Crystal	Space group	System	Functional	Remark	Result
HfZrO4	Pc	Al on Zr's site next to a vacancy of O, an ordered alloy, in its lowest form at each charge	r²SCAN	not checked against measurements	relaxation volume ΔV$_{rel}$ of the 0 charge state -7.6 Å3
rhombohedral YOF	R-3m	interstitial Ti	r²SCAN	the spin is unsure; a lower state may be missing	unpaired-electron count n$_{unp}$ at a net charge of +4 0.0; unpaired-electron count n$_{unp}$ at a net charge of +3 1; unpaired-electron count n$_{unp}$ at a net charge of +2 2; unpaired-electron count n$_{unp}$ at a net charge of +1 1; unpaired-electron count n$_{unp}$ at a net charge of 0 0.0; Ti site-projected magnetic moment inside the PAW augmentation sphere, defect charge +3 0.86 Bohr magnetons
Ta(CH$_{3}$O)(NH) adsorbed on (10$\bar{1}$1)-oriented ε-TaN terminated by nitrogen atoms	-	-	r²SCAN+rVV10//rev-vdW-DF2	the same calculation in rev-vdW-DF2 missed its lab check	E$_{f}$ [Ta(s)/CH$_{4}$(g)/H$_{2}$O(g)/NH$_{3}$(g)/H$_{2}$(g) references] -1.96 eV
clean, atomically smooth (321) surface of body-centered cubic molybdenum	-	minimal surface repeat unit	r²SCAN + Boltzmann transport	this method missed its lab check	degree of diffuse electron scattering, 1 - p (0 when purely specular) 0.602; one surface's contribution to (ρ − ρ$_{0}$)d in a thick film, averaged over all current directions 6.80 μΩ cm nm; resistivity increase due to surface scattering times film thickness, per surface, for thick films carrying current along [1$\bar{1}$$\bar{1}$] 4.38 μΩ cm nm; resistivity increase due to surface scattering times film thickness, per surface, for thick films carrying current along [1$\bar{4}$5] 9.24 μΩ cm nm; 1 - p, unrelaxed (0 for a specular surface) 0.596; Δρ·d per surface, thick-film limit, p = 0 11.29 μΩ cm nm
the gas-phase dissociative electron attachment e⁻ + PdCp → Pd + Cp⁻	-	-	CCSD(T)//ωB97X-D3(BJ)	not checked against measurements; a structure keeps a stray imaginary mode	thermodynamic threshold (T = 0 K) 0.17 eV
reaction cyclo[C(CH2CH3)(SiH2)CHCHCHCH]* → (EtCp)* + SiH2* on Ni/Si-terminated NiSi(010) (axes b < a < c)	-	-	optB88-vdW//rev-vdW-DF2	the same calculation in rev-vdW-DF2 missed its lab check	activation barrier relative to the adsorbed reactant 0.78 eV
gas-phase dissociative ionization e⁻ + GaMeF → GaF⁺ + CH3 + 2 e⁻	-	-	B2GP-PLYP-D3(BJ)//ωB97X-D3(BJ)	not checked against measurements	thermodynamic threshold (T = 0 K) 11.22 eV
bare (0001) surface of α-Al$_{2}$O$_{3}$	-	surface O atom (bonded to 3 Al, and to Al of the adsorbate; level with the adsorbate-free surface's top heavy atom; one of 3 alike) beside reacted AlEt3 (split into C2H5Al (on O) and 2 × C2H5 (on Al)), 0.73 nm⁻² coverage	r²SCAN+rVV10	other products may be lower	O-Al bond length (min) 1.89 Å; longest O–Al bond length 2.08 Å; O(surface)-Al(adsorbate) bond distance 1.86 Å